DFT results

HSE06 gives the (11-20) surface of SiC [P3m1] (7.7 Å film) (remark: doubtful: the step to a band edge, which was taken from another method's bands, may not hold here) a theoretical band gap of 0.00 eV. In experiments on bulk SiC (4H, P63mc), the band gap is 3.23 eV (indirect).
PET-OMat-S (machine-learned potential) predicts that Cl substituting for Se (site 2 of 3) in Hg2SSe [P3m1] (1 in 9) has a ΔE_sub of -0.83 eV.